Simulation summary

According to r²SCAN molecular dynamics, the recoil ejection of Cl from the surface of initially clean Mo(110) surface with Cl at a coverage of 4.8 × 10¹⁴ cm⁻² (Cl atom 0.01 Å below the topmost atom, with 3 Cl-Mo bonds to the surface, 4.749 eV recoil along the outward surface normal, 0.84 nm² cell, 0 K, single trajectory) has a net upward shift of the chlorine atom 10.28 fs into the trajectory of 0.51 Å, a net upward shift of the chlorine atom 22.4 fs into the trajectory of 1.04 Å, a net upward shift of the chlorine atom 36.72 fs into the trajectory of 1.57 Å, a net upward shift of the chlorine atom 50.86 fs into the trajectory of 2.02 Å, a net upward shift of the chlorine atom 71.02 fs into the trajectory of 2.55 Å and a net upward shift of the chlorine atom 94.45 fs into the trajectory of 3.08 Å.